Simulation summary

| Crystal | Symmetry | Case | Functional | Remark | Result |
|---|---|---|---|---|---|
| TaB$_{2}$ (tantalum diboride) | P6/mmm | chromium diffusing by the vacancy mechanism, substitutional on the Ta site, paired with V_Ta | optB86b-vdW on r2SCAN geometries | not checked against measurements; activation energies built on it missed their lab check | migration barrier within the (001) plane 5.09 eV; upper-bound activation energy for migration in three dimensions 7.91 eV; energy of the highest solute–vacancy exchange transition state above the lowest-energy solute–vacancy pair 2.81 eV |
| one Cl$_{2}$ molecule on suspended graphene with a pore of one removed hexagon (six atoms) | - | dissociated and chemically bound to the sheet | HSE06-D3(BJ) on r2SCAN+rVV10 geometries | one such state, which may not be the lowest | magnitude of the largest atomic moment opposing the main one, in its PAW sphere 0.55 Bohr magnetons; largest local magnetic moment (magnitude, within the PAW sphere) 0.55 Bohr magnetons |
| short-circuited metal-insulator-metal stack (metal: Mo(110), insulator: wurtzite Al$_{0.67}$Sc$_{0.33}$N(0001)) | - | 8 cation planes thick, ordered alloy with zigzag chains of the rarer cation, bcc Mo strained to fit the film, abrupt single-domain model, with Sc in place of all the outermost cations at its top interface | TASK on r2SCAN+rVV10 geometries | not checked against measurements; carriers spilled into the film in r2SCAN+rVV10, so barriers and fields reflect a pinned band edge, not the interface; such voltages were far off in lab checks, mostly with the wrong sign | built-in potential difference at zero D field (electron SBH, top minus bottom) -0.45 V |
| adsorbate-free rutile-type TiO$_{2}$(110) | - | ordered monolayer of the sulfonic acid C8H18O3S (R-SO3H → RSO3* + H*, R = octyl, H* on a surface anion), 3.49 molecules per square nanometre, with 2 in the computational cell | r2SCAN+rVV10 on rev-vdW-DF2 geometries | not checked against measurements; sensitive to the slab's thickness | per-molecule reaction energy ΔE$_{r}$ (from the uncoated surface and gaseous reactant, ΔE$_{r}$ < 0 favorable) -2.71 eV |
| bare molybdenum (110) substrate | - | band of the antisymmetric Mo-O stretch of O bonded to C and three Mo (one mode per cell) at the reacting site before the step OMe* → O* + CH3* (earlier: OMe is adsorbed alone), 1.1 nm² per periodic cell | r2SCAN+rVV10 | not checked against measurements | out-of-plane IR intensity per cell 0.0 km/mol |
| atomic Cl adsorbed on Co/Si-terminated CoSi(100) precovered with 0.6 iPr-dad per nm² | - | 1.56 nm² cell, iPr-dad: 1,4-diisopropyl-1,4-diazabutadiene | rev-vdW-DF2 | - | net atoms-in-molecules (AIM) charge of the adsorbate -0.57 e; adsorption-induced work function shift Δφ 0.38 eV; highest-frequency harmonic mode of the adsorbate 255 cm^-1 |
| a-In-Zn-O (cation ratio In:Zn = 2:1) | - | O atom (bonded to 2 In and 2 Zn; 2.80 Å from the defect) at an O vacancy holding one H (charge -1; as H on metal; the missing O was bonded to 2 In and 2 Zn; nearest metals Zn at 1.8 Å, In at 1.8 Å, Zn at 2.3 Å, In at 2.3 Å and Zn at 3.3 Å) | r2SCAN meta-GGA | such values missed their lab check; a learned potential made the glass; the structure isn't a minimum in HSE06; it may ionize in a larger cell; metals trap two of the electrons, and in HSE06 such forms are almost never as stable as charge +1 | ¹⁷O quadrupole coupling C_Q (eQV_zz/h) -1.69 MHz; electric field gradient asymmetry parameter 0.83 |
| antiparallel bilayer of CdI2-type ZnBr2 on ZrS2 midway between AbC AcB and AbC BaC stacking | - | site order bottom to top, uppercase = anion, coherently strained layers | rev-vdW-DF2 | not checked against measurements | change in electrostatic potential from the bottom vacuum to the top vacuum 103.2 mV |
| HNMe2 adsorbed on hydroxylated monoclinic ZrO2(001), with 7.5 bridging OH per nm² | - | adsorbed without dissociation, 0.93/nm² | rev-vdW-DF2//r2SCAN+rVV10 | not checked against measurements | adsorption energy, defined as E(adsorbate/surface) − E(surface) − E(free adsorbate) -0.97 eV |
| the reaction NH3* + F* → NH2* + HF* on Al/Ru-terminated RuAl(110) | - | - | harmonic transition-state theory on r2SCAN+rVV10//rev-vdW-DF2 | the same calculation in rev-vdW-DF2 missed its lab check on barriers; the slab's lower magnetic state isn't used | 200 °C forward rate constant per site at unit coverages, log10(k/s⁻¹) -0.8; 300 °C forward rate constant per site at unit coverages, log10(k/s⁻¹) 1.3; 400 °C forward rate constant per site at unit coverages, log10(k/s⁻¹) 2.9; log10 of the backward rate constant in site⁻¹ s⁻¹ at 300 °C and unit coverages 9.5 |
| short-circuited Pt/o-Hf$_{0.5}$Zr$_{0.5}$O$_{2}$/Pt heterostructure (polar Pca2_1 phase, all layers (111)-oriented) | - | 6 cation planes thick, ordered alloy, fcc Pt strained to fit the film, abrupt single-domain model, polarization counted from cubic fluorite, with 1/2 O removed and 1/2 N added for each outermost cation at its top interface, polarized toward the top interface, planes counted from the interface that the polarization points away from | r2SCAN+rVV10 | not checked against measurements; an electrode reconstructed | mean QTAIM charge of the cations in cation plane 1 2.62 e; mean QTAIM charge of the cations in cation plane 2 2.67 e; mean QTAIM charge of the cations in cation plane 3 2.67 e; mean QTAIM charge of the cations in cation plane 4 2.67 e; mean QTAIM charge of the cations in cation plane 5 2.67 e; mean QTAIM charge of the cations in cation plane 6 2.53 e |
| TiSi | Pnma | (100) surface, FeB-type structure, axes b < c < a, 19.5 Å slab, with a stepped cut in a cell of 4.99 × 7.26 Å, on one of the slab's two faces, for the Si atom 0.48 Å below the outermost atom | r2SCAN meta-GGA | r2SCAN probably overstates the clean faces' magnetism | partial charge from Bader analysis -1.07 e; nearest-neighbor Si-Si distance 2.384 Å; atomic moment μ$_{at}$ 0.03 Bohr magnetons |
| the aqueous cleavage of the Si-Ge bond of Si(GeH3)3-GeH3 (a cluster model of SiGe) by acid hydrolysis with H3O⁺ | - | 3 further explicit waters, etchant at 1 mol/L, direct path with no adduct | PBE0-D3(BJ)/SMD//B3LYP-D4 | this method missed its lab check; the change with temperature is unreliable; probably too high, as the hydronium must stay beside the bond; ωB97M-V's barriers for Ge and SiGe are far above those from measured etch rates | log10 of the Eyring rate constant per bond (s⁻¹) at 80 °C and 1 M etchant -17.5; log10 of the Eyring rate constant per bond (s⁻¹) at 160 °C and 1 M etchant -13.7 |
| gaseous InMe3(NMe3) | - | name: trimethyl(trimethylamine)indium | binary-encounter-Bethe (BEB) theory on Hartree-Fock orbitals with an ωB97M-V threshold | this method missed its lab check | σ$_{max}$ (total electron-impact ionization) 23.9 Å² |
| N monomer on monolayer MoTe$_{2}$ | - | - | r2SCAN+rVV10 | not checked against measurements; the adatom is metastable, as it's lower once it enters or rearranges the surface | adsorption energy relative to the free atom (negative = bound) -2.783 eV |
| MoN (molybdenum mononitride) | Pnma | osmium diffusing by the vacancy mechanism, on the Mo site, paired with a V_Mo, axes b < c < a | PBEsol on r2SCAN geometries | not checked against measurements; the perfect host can distort, which makes this less sure | impurity–vacancy binding energy (positive if attractive) 0.38 eV |